CsCl-type AlPt, (110) slab, 8.6 Å thick film by r²SCAN -> surface energy 1.06 J/m2
Ba$_{2}$Si$_{3}$ [Cmcm] by PET-OMat-S (machine-learned potential) -> ΔH$_{f}$ -0.37 eV/atom
Ti$_{2}$HfSe [Cmcm], (010) slab, 14.6 Å thick film by HISS -> calculated energy band gap 0.00 eV
ordered Y$_{3}$Mg$_{0.5}$Zn$_{1.5}$Ga [Cm] by r²SCAN -> electronic density of states near the Fermi level (within about 0.4 eV) 0.656 states/eV per atom, VRH shear modulus G 37.62 GPa, isotropic Young's modulus in the Voigt–Reuss–Hill (VRH) scheme 94.20 GPa, ΔH$_{mix}$ relative to Y$_{3}$Zn$_{2}$Ga (P$\bar{3}$m1) and Y$_{3}$Mg$_{2}$Ga (P$\bar{3}$m1) -5.487 meV per atom, polycrystalline Poisson's ratio ν (Hill average) 0.252, v$_{L}$ (polycrystal) 4.625 km s⁻¹
V3CrSe8 [R-3m] by HISS -> maximum atom-resolved spin moment 3.097 Bohr magnetons
SnGe$_{4}$Si$_{7}$ [P3m1], neutral Sn self-interstitial (Sn$_\text{i}$), pure-element reservoirs, 36-atom supercell by PBEsol -> E$_{form}$ 2.46 eV
fluorite-type In$_{2}$Pt, Sn at the Pt position (Sn$_\text{Pt}$), 12.5% Sn substitution by SG4 -> electronic density of states near the Fermi level (within about 0.4 eV) 0.366 states/eV per atom
InBa$_{4}$O [I4$_{1}$/a], (001) slab, 9.0 Å thick film by vdW-DF -> electronic density of states near the Fermi level (within about 0.2 eV) 1.064 states/eV per atom